Relaxed structures from a DFT study of Li on Ga's site next to a vacancy of O in Ga2O3 (C2/m)

They can include metastable forms and reference structures, such as a clean host or a free molecule. Learned potentials proposed many of the starting structures, and made any amorphous part.

A periodic cell (Ga67LiO101), relaxed in HSE06:
169
Lattice="-3.3507 -4.5598 -11.2842 -1.3888 -12.1593 5.641 -10.8679 6.0797 -5.6454" pbc="T T T"
Ga -13.527 -1.504 -15.26
Ga -13.547 1.53 -15.272
O -13.05 -4.551 -13.472
O -13.069 -1.515 -13.489
O -13.084 1.525 -13.498
Ga -10.181 -3.031 -12.922
Ga -10.169 0 -12.93
O -9.196 -4.561 -12.7
O -9.181 -1.519 -12.666
Ga -13.394 -6.078 -12.322
Ga -13.395 -3.03 -12.304
Ga -13.398 0.004 -12.33
O -11.526 -6.111 -11.669
O -5.359 -4.608 -11.656
O -11.525 0.028 -11.655
O -11.525 -3.034 -11.645
O -7.366 -3.046 -11.059
O -13.578 -7.613 -10.936
O -7.452 -6.092 -10.919
O -13.556 -4.568 -10.923
O -13.56 -1.508 -10.926
Ga -5.612 -3.045 -10.268
Ga -11.681 -10.633 -10.229
Ga -11.666 -7.592 -10.245
Ga -5.574 -6.076 -10.248
Ga -11.646 -4.555 -10.213
Ga -11.643 -1.52 -10.21
Ga -11.669 1.51 -10.24
Li -8.934 -3.043 -10.137
O -9.761 -7.588 -9.896
O -3.657 -6.076 -9.906
O -9.825 -4.566 -9.878
O -9.824 -1.522 -9.862
O -9.762 1.494 -9.888
Ga -8.787 -9.111 -9.629
Ga -8.814 -6.008 -9.619
Ga -8.806 -0.084 -9.618
O -12.02 -12.148 -9.068
O -12.015 -9.113 -9.083
O -5.902 -7.597 -9.074
O -12.073 -6.101 -9.079
O -5.935 -4.554 -9.081
O -12.11 -3.039 -9.068
O -5.932 -1.533 -9.083
O -12.082 0.019 -9.071
O -12.026 3.034 -9.082
O -8.309 -9.156 -7.856
O -8.319 -12.179 -7.847
O -8.344 -6.086 -7.812
O -8.341 -0.003 -7.81
Ga -5.432 -10.64 -7.301
Ga -11.563 -9.12 -7.308
Ga -5.431 -7.601 -7.304
Ga -11.56 -6.089 -7.332
Ga -5.434 -4.565 -7.328
Ga -11.556 -3.041 -7.341
Ga -5.436 -1.522 -7.328
Ga -11.566 0.006 -7.324
Ga -11.571 3.037 -7.306
O -4.427 -12.154 -7.037
O -10.572 -10.635 -7.012
O -4.443 -9.119 -7.013
O -10.565 -7.602 -7.008
O -4.456 -6.075 -7.004
O -10.538 -4.555 -7.048
O -4.463 -3.042 -7.007
O -10.542 -1.527 -7.042
O -10.57 1.519 -7.006
O -10.565 4.549 -7.026
Ga -8.645 -13.725 -6.693
Ga -8.665 -10.679 -6.677
Ga -8.651 -7.669 -6.709
Ga -2.542 -3.044 -6.689
Ga -8.656 1.575 -6.707
Ga -8.742 -4.761 -6.495
Ga -8.744 -1.329 -6.496
O -6.84 -4.514 -6.077
O -6.845 -1.579 -6.083
O -6.739 -13.64 -6.017
O -6.769 -10.635 -6.004
O -12.904 -9.115 -6.012
O -6.776 -7.591 -5.997
O -12.889 -6.079 -6.025
O -6.786 1.509 -5.997
O -8.868 -3.044 -5.41
O -8.829 -12.156 -5.271
O -8.817 -9.129 -5.282
O -2.702 -4.546 -5.284
O -2.697 -1.512 -5.28
O -8.83 3.049 -5.277
O -8.831 -6.138 -5.196
O -8.838 0.052 -5.199
Ga -6.949 -12.174 -4.605
Ga -6.927 -9.145 -4.589
Ga -13.068 -7.614 -4.607
Ga -6.912 -3.041 -4.647
Ga -6.941 3.062 -4.578
Ga -6.918 -6.129 -4.548
Ga -6.931 0.047 -4.543
O -5.065 -15.198 -4.279
O -5.032 -12.159 -4.267
O -5.017 -9.121 -4.271
O -11.159 -7.632 -4.271
O -5.022 -6.076 -4.277
O -11.13 -4.574 -4.314
O -5.023 -3.038 -4.292
O -11.132 -1.513 -4.311
O -5.035 -0.004 -4.305
O -11.17 1.54 -4.27
Ga -4.058 -13.688 -3.992
Ga -4.026 -10.646 -3.986
Ga -10.162 -9.153 -3.989
Ga -4.022 -7.602 -3.982
Ga -4.027 -4.555 -3.977
Ga -10.179 -3.043 -3.997
Ga -4.035 -1.516 -3.979
Ga -10.213 -6.114 -3.927
Ga -10.217 0.026 -3.924
O -7.28 -4.554 -3.48
O -7.283 -1.53 -3.48
O -7.28 -10.651 -3.432
O -7.266 -7.628 -3.417
O -7.283 1.547 -3.42
O -3.534 1.512 -2.28
O -3.605 -13.69 -2.212
O -3.594 -10.646 -2.207
O -9.691 -9.099 -2.213
O -3.605 -7.594 -2.199
O -9.703 -6.078 -2.185
O -3.601 -4.548 -2.2
O -9.704 -3.042 -2.235
O -3.594 -1.512 -2.207
Ga -6.827 -10.648 -1.66
Ga -6.839 -4.556 -1.683
Ga -6.835 -1.519 -1.678
Ga -6.818 -7.611 -1.638
O -5.846 -12.17 -1.367
O -5.836 -9.132 -1.363
O -5.848 -6.074 -1.389
O -11.955 -4.564 -1.399
O -5.85 -3.041 -1.397
Ga -3.92 -12.166 -1.06
Ga -3.917 -9.123 -1.057
Ga -3.917 0.034 -1.05
Ga -10.055 -7.59 -1.029
Ga -3.931 -6.072 -1.047
Ga -10.055 -4.549 -1.037
Ga -3.941 -3.021 -1.037
O -2.015 -9.12 -0.38
O -8.168 -7.599 -0.352
O -2.028 -6.089 -0.371
O -8.166 -4.562 -0.372
O -2.043 -3.052 -0.364
O -4.076 -10.642 0.342
O -4.086 -7.603 0.363
O -10.224 -6.077 0.371
O -4.092 -4.57 0.36
Ga -2.195 -10.645 1.029
Ga -2.197 -7.598 1.029
Ga -2.212 -4.551 1.045
O -6.42 -9.115 1.352
O -6.415 -6.08 1.365
Ga -5.429 -10.636 1.623
Ga -5.428 -7.6 1.667
O -2.501 -12.165 2.189
O -2.496 -9.12 2.184
O -2.515 -6.084 2.199
Ga -2.079 -12.168 3.975
Ga -2.07 -9.115 3.969

A periodic cell (Ga67LiO101, charge -1, net moment 1 μB), relaxed in HSE06:
169
Lattice="-3.3507 -4.5598 -11.2842 -1.3888 -12.1593 5.641 -10.8679 6.0797 -5.6454" pbc="T T T"
Ga -13.513 1.524 -15.267
O -13.057 -4.562 -13.497
O -13.054 -1.516 -13.496
O -13.046 1.531 -13.492
Ga -10.178 -3.019 -12.954
Ga -10.174 0.046 -12.948
O -9.19 -4.543 -12.673
O -9.206 -1.491 -12.658
Ga -13.408 -6.083 -12.345
Ga -13.408 -3.039 -12.339
Ga -13.402 0.003 -12.336
O -11.514 -6.083 -11.669
O -5.386 -4.553 -11.651
O -11.523 -3.036 -11.658
O -11.52 0.009 -11.649
O -13.564 -7.603 -10.941
O -7.437 -6.076 -10.927
O -13.561 -4.57 -10.923
O -7.446 -3.041 -10.917
O -13.569 -1.52 -10.924
Ga -11.671 -10.647 -10.261
Ga -11.662 -7.604 -10.297
Ga -11.674 -4.56 -10.258
Ga -5.553 -6.075 -10.227
Ga -5.547 -3.028 -10.244
Ga -11.687 -1.529 -10.237
Ga -11.679 1.507 -10.23
O -9.78 -4.566 -9.954
O -9.778 -7.602 -9.895
O -3.629 -6.072 -9.925
O -9.78 -1.532 -9.913
O -9.784 1.505 -9.905
Ga -8.771 -9.124 -9.599
Ga -8.773 -6.079 -9.601
Ga -8.791 -3.056 -9.617
Ga -8.783 -0.012 -9.628
O -12.02 -12.148 -9.085
O -12.02 -9.099 -9.107
O -5.858 -7.592 -9.071
O -12.021 -6.108 -9.105
O -5.865 -4.545 -9.09
O -12.022 -3.058 -9.082
O -5.885 -1.514 -9.084
O -12.032 -0.012 -9.078
O -12.002 3.041 -9.082
O -8.292 -9.161 -7.882
O -8.291 -6.041 -7.886
O -8.361 -12.141 -7.834
O -8.36 -3.061 -7.841
O -8.342 -0.018 -7.847
Ga -5.438 -13.676 -7.3
Ga -5.439 -10.635 -7.302
Ga -11.617 -9.047 -7.333
Ga -5.443 -7.595 -7.276
Ga -11.617 -6.156 -7.331
Ga -5.438 -4.558 -7.308
Ga -11.561 -3.09 -7.306
Ga -5.439 -1.517 -7.31
Ga -11.568 -0.026 -7.304
Ga -11.561 3.026 -7.301
O -4.444 -12.16 -7.022
O -10.617 -10.558 -7.024
O -4.434 -9.124 -7.029
O -4.429 -6.068 -7.033
O -10.615 -4.645 -7.026
O -4.444 -3.033 -7.023
O -10.593 -1.553 -7.016
O -10.586 1.5 -7.014
O -10.578 4.553 -7.033
Li -8.369 -7.6 -6.752
Ga -8.678 -13.651 -6.677
Ga -8.665 -10.552 -6.699
Ga -8.662 -4.649 -6.703
Ga -2.55 -3.036 -6.682
Ga -8.674 -1.549 -6.688
Ga -8.67 1.508 -6.7
O -6.776 -13.682 -6.006
O -6.754 -10.667 -6.001
O -12.911 -9.1 -6.006
O -12.909 -6.099 -6.003
O -6.753 -4.532 -6.008
O -6.776 -1.513 -6.014
O -6.78 1.523 -6.015
O -6.649 -7.599 -5.906
O -8.835 -12.182 -5.276
O -2.693 -4.546 -5.275
O -8.83 -3.02 -5.284
O -2.701 -1.517 -5.273
O -8.831 0.002 -5.283
O -8.83 3.041 -5.284
O -8.805 -9.227 -5.243
O -8.804 -5.974 -5.245
Ga -6.942 -12.14 -4.605
Ga -6.959 -9.093 -4.623
Ga -13.061 -7.602 -4.593
Ga -6.958 -6.105 -4.625
Ga -6.942 -3.056 -4.613
Ga -6.943 -0.002 -4.608
Ga -6.943 3.043 -4.601
O -11.115 -7.605 -4.419
O -5.017 -15.195 -4.274
O -5.017 -12.166 -4.267
O -11.17 -4.557 -4.265
O -5.021 -3.028 -4.272
O -11.158 -1.522 -4.273
O -5.029 0.012 -4.272
O -11.153 1.521 -4.279
O -5.022 -9.13 -4.238
O -5.021 -6.066 -4.245
Ga -4.027 -13.678 -3.984
Ga -4.038 -10.642 -3.974
Ga -10.146 -9.138 -4.015
Ga -4.056 -7.597 -3.982
Ga -10.143 -6.075 -4.018
Ga -4.043 -4.551 -3.974
Ga -10.164 -3.045 -3.996
Ga -4.045 -1.509 -3.976
Ga -10.172 -0.001 -3.986
Ga -10.172 3.042 -3.984
O -7.253 -10.642 -3.431
O -7.305 -7.6 -3.412
O -7.25 -4.553 -3.437
O -7.27 -1.519 -3.449
O -7.281 1.524 -3.446
O -3.576 -13.679 -2.204
O -3.572 -10.65 -2.194
O -9.752 -9.127 -2.218
O -3.58 -7.598 -2.202
O -9.749 -6.092 -2.22
O -3.574 -4.545 -2.201
O -9.715 -3.044 -2.218
O -3.583 -1.507 -2.204
O -3.595 1.536 -2.197
Ga -6.817 -10.636 -1.665
Ga -6.812 -7.599 -1.662
Ga -6.802 -4.557 -1.675
Ga -6.814 -1.511 -1.678
O -5.836 -12.161 -1.363
O -5.828 -9.12 -1.351
O -5.824 -6.079 -1.366
O -11.97 -4.559 -1.375
O -5.832 -3.029 -1.362
Ga -10.055 -7.609 -1.063
Ga -10.057 -4.567 -1.069
Ga -3.937 -12.163 -1.037
Ga -3.919 -9.116 -1.046
Ga -3.918 -6.072 -1.044
Ga -3.92 -3.03 -1.034
Ga -3.929 0.011 -1.037
O -2.036 -9.131 -0.359
O -8.17 -7.605 -0.374
O -2.038 -6.085 -0.361
O -8.163 -4.564 -0.389
O -2.03 -3.034 -0.359
O -4.083 -10.647 0.374
O -4.086 -7.601 0.373
O -10.211 -6.075 0.356
O -4.083 -4.553 0.36
Ga -2.2 -7.597 1.048
Ga -2.198 -10.632 1.059
Ga -2.205 -4.553 1.061
O -6.427 -6.079 1.337
O -6.421 -9.111 1.372
Ga -5.433 -10.627 1.669
Ga -5.434 -7.585 1.672
O -2.525 -12.167 2.205
O -2.551 -9.115 2.211
O -2.521 -6.083 2.201
Ga -2.083 -12.162 3.984

A periodic cell (Ga67LiO101, charge -2), relaxed in HSE06:
169
Lattice="-3.3507 -4.5598 -11.2842 -1.3888 -12.1593 5.641 -10.8679 6.0797 -5.6454" pbc="T T T"
Ga -13.51 1.519 -15.275
O -13.064 -4.564 -13.498
O -13.059 -1.526 -13.497
O -13.065 1.518 -13.494
Ga -10.182 0.01 -12.953
Ga -10.187 -3.033 -12.95
O -9.192 -4.544 -12.667
O -9.202 -1.515 -12.657
Ga -13.401 -6.089 -12.335
Ga -13.415 -3.046 -12.336
Ga -13.408 -0.007 -12.334
O -11.523 -6.083 -11.659
O -11.532 -3.031 -11.659
O -11.529 -0.002 -11.654
O -5.381 -4.551 -11.646
O -13.553 -7.605 -10.936
O -7.45 -6.063 -10.871
O -13.572 -4.555 -10.93
O -7.44 -3.037 -10.911
O -13.582 -1.519 -10.925
Ga -11.672 -10.63 -10.253
Ga -11.632 -7.584 -10.23
Ga -5.567 -6.074 -10.234
Ga -11.677 -4.565 -10.239
Ga -5.537 -3.029 -10.243
Ga -11.695 -1.522 -10.241
Ga -11.687 1.521 -10.24
O -9.79 -4.567 -9.958
O -9.727 -7.533 -9.866
O -3.638 -6.076 -9.917
O -9.787 -1.52 -9.921
O -9.79 1.503 -9.896
Ga -8.778 -9.085 -9.568
Ga -8.813 -3.055 -9.638
Ga -8.78 -0.009 -9.623
Ga -8.711 -6.018 -9.314
O -12.025 -12.154 -9.091
O -12.028 -9.12 -9.103
O -5.887 -7.586 -9.061
O -12.07 -6.072 -9.095
O -5.852 -4.544 -9.08
O -12.038 -3.037 -9.083
O -5.867 -1.518 -9.076
O -12.041 -0.001 -9.083
O -12.021 3.044 -9.077
O -8.217 -9.213 -7.877
O -8.352 -3.051 -7.864
O -8.335 -12.174 -7.837
O -8.342 -0.019 -7.84
Ga -5.431 -13.681 -7.305
Ga -5.448 -10.645 -7.306
Ga -11.547 -9.094 -7.317
Ga -5.468 -7.613 -7.269
Ga -11.577 -6.112 -7.317
Ga -5.393 -4.557 -7.308
Ga -11.554 -3.06 -7.311
Ga -5.425 -1.516 -7.302
Ga -11.575 -0.007 -7.311
Ga -11.573 3.037 -7.3
O -4.443 -12.163 -7.021
O -10.591 -10.638 -7.021
O -4.447 -9.13 -7.029
O -10.607 -7.593 -7.05
O -4.434 -6.092 -7.028
Ga -8.618 -4.8 -6.96
O -10.585 -4.585 -7.044
O -4.426 -3.03 -7.013
O -10.592 -1.525 -7.021
O -10.59 1.513 -7.012
O -10.582 4.556 -7.014
Ga -8.672 -13.673 -6.674
Ga -8.657 -10.594 -6.702
Ga -2.522 -3.038 -6.678
Ga -8.675 -1.565 -6.678
Ga -8.671 1.506 -6.687
Li -8.731 -7.791 -6.567
O -6.787 -4.575 -6.091
O -6.764 -13.692 -6.003
O -6.749 -10.684 -5.99
O -12.909 -9.129 -6.003
O -12.919 -6.07 -5.996
O -6.765 -1.507 -6.014
O -6.772 1.523 -6.007
O -6.715 -7.602 -5.942
O -8.826 -12.201 -5.268
O -8.81 -5.986 -5.34
O -2.709 -4.558 -5.272
O -8.814 -2.942 -5.253
O -2.701 -1.519 -5.262
O -8.829 0.02 -5.275
O -8.832 3.04 -5.281
O -8.815 -9.267 -5.218
Ga -6.979 -6.106 -4.674
Ga -6.931 -12.149 -4.597
Ga -6.968 -9.101 -4.627
Ga -13.051 -7.599 -4.6
Ga -6.977 -3.045 -4.62
Ga -6.939 -0.003 -4.595
Ga -6.943 3.045 -4.606
O -5.006 -15.193 -4.27
O -5.006 -12.169 -4.263
O -5.033 -9.123 -4.25
O -11.141 -7.599 -4.268
O -5.041 -6.064 -4.264
O -11.162 -4.552 -4.278
O -5.043 -3.033 -4.288
O -11.164 -1.518 -4.277
O -5.023 0.011 -4.269
O -11.164 1.523 -4.275
Ga -10.127 -6.067 -4.058
Ga -4.006 -13.679 -3.978
Ga -4.041 -10.636 -3.976
Ga -10.162 -9.137 -3.995
Ga -4.068 -7.589 -3.984
Ga -4.058 -4.55 -3.969
Ga -10.158 -3.037 -4.005
Ga -4.052 -1.519 -3.965
Ga -10.176 0 -3.987
Ga -10.174 3.041 -3.985
O -7.265 -4.564 -3.469
O -7.242 -10.649 -3.424
O -7.322 -7.594 -3.433
O -7.251 -1.509 -3.428
O -7.278 1.527 -3.444
O -3.573 -13.676 -2.194
O -3.593 -10.634 -2.195
O -9.736 -9.134 -2.203
O -3.596 -7.588 -2.205
O -9.724 -6.078 -2.242
O -3.596 -4.537 -2.194
O -9.717 -3.041 -2.221
O -3.607 -1.519 -2.184
O -3.595 1.517 -2.186
Ga -6.811 -10.636 -1.658
Ga -6.829 -7.595 -1.68
Ga -6.822 -4.562 -1.695
Ga -6.813 -1.514 -1.646
O -5.826 -12.158 -1.357
O -5.838 -9.108 -1.359
O -5.838 -6.079 -1.381
O -11.961 -4.562 -1.377
O -5.846 -3.044 -1.369
Ga -10.053 -7.597 -1.079
Ga -10.041 -4.561 -1.069
Ga -3.922 -12.155 -1.032
Ga -3.927 -9.107 -1.044
Ga -3.932 -6.063 -1.041
Ga -3.951 -3.023 -0.99
Ga -3.943 -0.006 -1.001
O -2.039 -9.116 -0.368
O -8.171 -7.6 -0.378
O -2.045 -6.077 -0.368
O -8.155 -4.557 -0.385
O -2.038 -3.035 -0.35
O -10.214 -6.083 0.342
O -4.093 -10.627 0.375
O -4.092 -7.593 0.37
O -4.093 -4.553 0.369
Ga -2.197 -10.64 1.047
Ga -2.2 -7.601 1.04
Ga -2.218 -4.553 1.064
O -6.421 -6.059 1.348
O -6.419 -9.105 1.376
Ga -5.431 -10.626 1.68
Ga -5.437 -7.572 1.674
O -2.544 -12.161 2.208
O -2.543 -9.121 2.206
O -2.514 -6.091 2.196
Ga -2.083 -12.159 3.978
